Al2BP3 (space group Cm), neutral vacancy on the Al sublattice (site 2 of 4), supercell size: 72 atoms, reference: pure elements
functional: PBEsol
remark: doubtful
E_form: 3.54 eV

Zr3TiAs4 (space group P3m1), neutral vacancy on the As sublattice (site 2 of 4), supercell size: 32 atoms, reference: pure elements
functional: SG4
E_form: 3.91 eV

Hg8STe7 (space group Fmm2), neutral interstitial O, supercell size: 32 atoms, reference: pure elements
functional: r2SCAN+D4
remark: doubtful: it includes the strain energy of another functional's geometry
E_form: -0.41 eV

SrLaAgS2Te (space group Cmcm), neutral interstitial Te, supercell size: 36 atoms, reference: pure elements
functional: HSE06
remark: doubtful: it includes the strain energy of another functional's geometry
E_form: 1.01 eV

FePtNi2 (space group I4/mmm), neutral vacancy on the Ni sublattice (site 2 of 2), supercell size: 48 atoms, reference: pure elements
functional: r2SCAN
E_form: 1.49 eV

Pt3Pd13 (space group Amm2), neutral interstitial He, 32-atom supercell, Pd-rich conditions
functional: r2SCAN
E_form: 3.70 eV

MnPd5As (space group P4/mmm), neutral interstitial Mn, supercell size: 28 atoms, reference: pure elements
functional: PET-OMat-S (machine-learned potential)
E_form: 0.41 eV

Ba3Pd4Au4 (space group I-42m), neutral vacancy on the Pd sublattice, supercell size: 33 atoms, reference: pure elements
functional: PBEsol
E_form: 1.13 eV

V2CoAl (space group I4/mmm), neutral vanadium-on-Al antisite, supercell size: 32 atoms, reference: pure elements
functional: r2SCAN+rVV10
E_form: 1.08 eV

CsCl-type CaPd (space group Pm-3m), neutral vacancy on the Pd sublattice, 32-atom supercell, Ca-rich conditions
functional: r2SCAN
E_form: -0.26 eV

UNi4Al (space group F-43m), neutral U-on-Ni antisite, 24-atom cell, from the pure elements
functional: mBEEF
remark: doubtful: it includes the strain energy of another functional's geometry
E_form: 1.52 eV

Mg2FeGa3 (space group P6_3/mmc), neutral Mg-on-Fe antisite, supercell size: 36 atoms, reference: pure elements
functional: r2SCAN+rVV10
E_form: 0.40 eV

Ni2CuAl3 (space group P21/m), neutral Cu-on-Ni antisite (site 2 of 2), 24-atom cell, from the pure elements
functional: r2SCAN
E_form: 0.93 eV

Hg4S3Se (space group P3m1), neutral vacancy on the S sublattice (site 1 of 6), supercell size: 48 atoms, reference: pure elements
functional: HSE06
remark: doubtful: it includes the strain energy of another functional's geometry
E_form: 1.08 eV

Ag4CuIn (space group P3m1), neutral vacancy on the Ag sublattice (site 4 of 4), supercell size: 24 atoms, reference: pure elements
functional: MS0
remark: doubtful: it includes the strain energy of another functional's geometry
E_form: 0.98 eV

Hf4SnSe10 (space group C2/m), neutral interstitial Sn, supercell size: 30 atoms, reference: pure elements
functional: r2SCAN+D3(BJ)
E_form: 0.44 eV